Compound, Symmetry, Case, Method, Remark, Result
Ag2SnSe2Te, Cm, "As substituting for Te, 1 in 6", r2SCAN+D3(BJ)-ATM+SOC, -, calculated energy separation between the highest filled and lowest empty states 0.000 eV
monoclinic ordered Ta0.5Nb0.5P, C2, "Mo dopant on a Ta site (site 2 of 2), substitution level 1/9", PBEsol, -, calculated energy separation between the highest filled and lowest empty states 0.000 eV
triclinic SbBrCl3, P1, "neutral vacancy on the Br sublattice (site 1 of 2), cell size N_atoms = 30", RS-DDH, -, calculated energy separation between the highest filled and lowest empty states 1.986 eV; total magnetization of the cell 1 Bohr magnetons; largest local magnetic moment (spin contribution) 0.199 Bohr magnetons
Cd5SeTe4, I-4m2, "P substituting for Te (site 2 of 2), 1 in 12", HSE06, -, calculated energy separation between the highest filled and lowest empty states 0.000 eV
tetragonal Ga5IrU, P4/mmm, "Si dopant on a Ga site (12-fold site), substitution level 1/20", r2SCAN, -, calculated energy separation between the highest filled and lowest empty states 0.000 eV
chalcopyrite cadmium tin arsenide, I-42d, -, SOGGA, -, calculated energy separation between the highest filled and lowest empty states 0.000 eV
rhombohedral VLa2MgO6, R-3, "neutral Mg-on-La antisite, cell size N_atoms = 30", HISS, -, calculated energy separation between the highest filled and lowest empty states 3.073 eV; total magnetization of the cell 2 Bohr magnetons; largest local magnetic moment (spin contribution) 0.845 Bohr magnetons
tetragonal IrRb2CsO4, I-4m2, "F dopant on an O site, substitution level 1/16", HSE06, -, calculated energy separation between the highest filled and lowest empty states 1.225 eV; total magnetization of the cell 7 Bohr magnetons; largest local magnetic moment (spin contribution) 0.805 Bohr magnetons
rhombohedral Sb2Se2Te, R-3m, "Br dopant on a Te site, substitution level 1/7", rVV10, -, calculated energy separation between the highest filled and lowest empty states 0.000 eV
monoclinic ordered GeS0.25Se0.75, P21, "Sb dopant on a Ge site (site 4 of 4), substitution level 1/16", HSE06, -, calculated energy separation between the highest filled and lowest empty states 0.000 eV
rhombohedral Al7P2As3Sb2, R3m, "neutral vacancy on the As sublattice (site 3 of 3), cell size N_atoms = 56", LDA, "doubtful: the moment doesn't fit the electron count, so bands are partly filled on this k-mesh", calculated energy separation between the highest filled and lowest empty states 0.000 eV
trigonal PtSn3S3Se5, P3m1, "Bi dopant on a Pt site, substitution level 1/4", DD-PBE0, -, calculated energy separation between the highest filled and lowest empty states 0.000 eV
AlB2P3, Pmm2, "neutral Al vacancy, 48-atom cell", LDA, -, calculated energy separation between the highest filled and lowest empty states 0.000 eV
orthorhombic Pt2HfMgSb2, Fdd2, "neutral Hf-on-Pt antisite, cell size N_atoms = 24", HSE06, -, calculated energy separation between the highest filled and lowest empty states 0.023 eV
Ga2NP, Cm, "neutral Li interstitial, 24-atom cell", LDA, -, calculated energy separation between the highest filled and lowest empty states 0.000 eV
orthorhombic ZnSiN2, Pna21, "Mn substituting for Si, 1 in 8", HLE16, -, calculated energy separation between the highest filled and lowest empty states 0.227 eV
monoclinic MgSr2PoO6, C2/m, "neutral Po-on-Sr antisite, cell size N_atoms = 30", HSE06, -, calculated energy separation between the highest filled and lowest empty states 1.490 eV
cubic Mg6SiO8, Fm-3m, "Au dopant on a Mg site, substitution level 1/12", LDA, -, calculated energy separation between the highest filled and lowest empty states 0.000 eV
triclinic bismuth dioxide, P-1, "Re dopant on a Bi site (6-fold site), substitution level 1/12", DD-PBE0, -, calculated energy separation between the highest filled and lowest empty states 1.147 eV
CsHgAlF6, P312, "neutral H interstitial, 27-atom cell", HSE06, -, calculated energy separation between the highest filled and lowest empty states 1.450 eV; total magnetization of the cell 1 Bohr magnetons; largest local magnetic moment (spin contribution) 0.507 Bohr magnetons
Ba2Si, P31m, -, HISS, -, calculated energy separation between the highest filled and lowest empty states 0.135 eV
RbLaSiC4N8, I-4, "neutral C vacancy, 30-atom cell", PBEsol, -, calculated energy separation between the highest filled and lowest empty states 0.894 eV
monoclinic ordered In0.125Ga0.875P0.625As0.375, Cm, "neutral vacancy on the P sublattice (site 5 of 5), cell size N_atoms = 32", r2SCAN, -, calculated energy separation between the highest filled and lowest empty states 0.000 eV
trigonal In6N2P3As, P3m1, "S dopant on a N site (site 2 of 2), substitution level 1/8", HSE06, -, calculated energy separation between the highest filled and lowest empty states 0.000 eV
Ba2Y2Ge2O, I4/mmm, "S substituting for O, 1 in 5", HSE06, -, calculated energy separation between the highest filled and lowest empty states 0.000 eV
rhombohedral In2CdGeO6, R3, "neutral vacancy on the In sublattice (site 1 of 2), cell size N_atoms = 40", HSE06, -, calculated energy separation between the highest filled and lowest empty states 1.780 eV; total magnetization of the cell 3 Bohr magnetons; largest local magnetic moment (spin contribution) 0.580 Bohr magnetons
orthorhombic hafnium pentatelluride, Cmcm, "W dopant on a Hf site, substitution level 1/6", HSE06, "doubtful: the moment doesn't fit the electron count, so bands are partly filled on this k-mesh", calculated energy separation between the highest filled and lowest empty states 0.000 eV; total magnetization of the cell 1.25 Bohr magnetons; largest local magnetic moment (spin contribution) 0.870 Bohr magnetons
monoclinic Sn2Ge4SeTe5, Pm, -, rMS-RPBEl, -, calculated energy separation between the highest filled and lowest empty states 0.041 eV
monoclinic ordered In0.5Al0.5Se, Cc, "As dopant on a Se site (site 2 of 2), substitution level 1/16", HSE06, "doubtful: a missing or small moment may come from starting with too little spin, or none", calculated energy separation between the highest filled and lowest empty states 0.000 eV
monoclinic MoHfSb4, Cm, "neutral Sb self-interstitial, cell size N_atoms = 48", HSE06, -, calculated energy separation between the highest filled and lowest empty states 0.000 eV
orthorhombic Ga2SiO5, Cmcm, "Ni dopant on a Ga site, x_Ni = 25%", evGW0@r2SCAN, -, calculated energy separation between the highest filled and lowest empty states 2.111 eV
tetragonal Y2MgTe4, I41/amd, "Bi dopant on a Te site, substitution level 1/16", HSE06, "doubtful: a missing or small moment may come from starting with too little spin, or none", calculated energy separation between the highest filled and lowest empty states 0.000 eV